crystal  space group  system  theory  remark  result
clean (110) surface of molybdenum  -  reaction [C6H17N2Si]* + Mo(NtBu)2(NMe2)2 → NMe2* + [C6H17N2Si]Mo(NtBu)2(NMe2)* (Mo(NtBu)2(NMe2)2 = bis(tert-butylimido)bis(dimethylamido)molybdenum) at a full inhibitor layer of bis(dimethylamino)dimethylsilane (bound by SiMe2(NMe2)2 → SiC6H17N2* + ½ H2; 2.0 per nm²), 10 Pa gas pressure, 1.54 nm² cell  transition-state theory on rev-vdW-DF2//r²SCAN+rVV10  not checked against measurements; a higher saddle may lie on the way; from a constrained structure, not a true saddle; with estimated vibrations  log10(r_net / s⁻¹) per site at 150 °C, competing reactions neglected -39.9; log10(r_net / s⁻¹) per site at 250 °C, competing reactions neglected -33.5; log10(r_net / s⁻¹) per site at 350 °C, competing reactions neglected -29.2
Lu5Pb3  P63/mcm  r2SCAN structure  HSE06 + Boltzmann transport with a constant mean free path  the same calculation in r2SCAN missed its lab check  ordinary Hall effect (OHE) coefficient in a weak a-axis magnetic field at 295 K (negative for electrons) -8.65 ×10⁻¹⁰ m³/C; 295 K low-field ordinary Hall coefficient (B along c, electrons negative, holes positive) -2.75 ×10⁻¹⁰ m³/C; direction-averaged ordinary low-field Hall coefficient RH at 295 K (negative for electrons) -6.69 ×10⁻¹⁰ m³/C
Ru2MgSc3  #123  geometry optimized at the r²SCAN level  PBEsol + Boltzmann transport with a constant mean free path  the same calculation in r2SCAN missed its lab check  ordinary Hall effect (OHE) coefficient in a weak a-axis magnetic field at 295 K (negative for electrons) 3.63 ×10⁻¹⁰ m³/C; 295 K low-field ordinary Hall coefficient (B along c, electrons negative, holes positive) 0.605 ×10⁻¹⁰ m³/C; direction-averaged ordinary low-field Hall coefficient RH at 295 K (negative for electrons) 2.62 ×10⁻¹⁰ m³/C
amorphous AlN  -  one Ne atom, at one cell's lowest site, centred 2.05 Å from the nearest atom of the undisturbed glass, closest contact Ne to N 2.55 Å  rev-vdW-DF2 on r²SCAN+rVV10 geometries  not checked against measurements; a learned potential made the glass; bonds of the glass change  solution energy (relative to the free gas, negative if bound) 0.74 eV
the reaction Ti(N(CH3)2)2(NH)Cl2* → Ti(N(CH3)2)2(NH)Cl* + Cl* on N/Ti-terminated TiN(100)  -  -  optB88-vdW//rev-vdW-DF2  this method puts whole depositions too far uphill  energy of reaction with all species adsorbed separately -0.23 eV
short-circuited TiB2(0001)/Al0.67Sc0.33N(0001)/TiB2(0001) capacitor with a wurtzite film and B-terminated electrodes  -  single-domain ordered alloy film of 8 cation planes, less abundant cation in zigzag chains, atomically sharp contacts to AlB2-type TiB2 strained to the film  HSE06 band edges on the r²SCAN+rVV10 line-up  this method missed its lab check; the electrode is strained by up to 6.8%; an electrode reconstructed  conduction-band offset from the electrode Fermi level (P away from the interface) 1.61 eV; electron barrier Φe at the interface with positive bound polarization charge 3.05 eV; p-type Schottky barrier with polarisation pointing away from the interface 2.81 eV; p-type SBH (polarization into the interface) 1.37 eV
electron-induced ion-pair dissociation of gaseous W(CO)5(N2) into N2⁺ and W(CO)5⁻  -  -  B2GP-PLYP-D3(BJ)//ωB97X-D3(BJ)  not checked against measurements  minimum energy thermochemically required for the reaction at 0 K 14.53 eV
single gas-phase pair of neutral Ar and Ti atoms  -  for the lowest-energy unrestricted determinant found  scalar-relativistic r²SCAN  -  number of unpaired electrons (nα − nβ) at r = 1.8 Å 4; number of unpaired electrons (nα − nβ) at r = 2 Å 4; number of unpaired electrons (nα − nβ) at r = 2.2 Å 4; number of unpaired electrons (nα − nβ) at r = 2.4 Å 4; number of unpaired electrons (nα − nβ) at r = 2.6 Å 4; number of unpaired electrons (nα − nβ) at r = 2.8 Å 4